Computed values

compound, system, method, remark, average reaction energy from zero to this coverage [eV]
"initially bare Nb(110), after adsorbing 13.0 N per nm²", "reaction NH3(g) → N(surface) + 3/2 H2(g), 0.92 nm² cell", RPBE//r2SCAN+rVV10, "r2SCAN+rVV10 missed its lab check; a rebuilt layer, which a real surface needn't reach", -1.26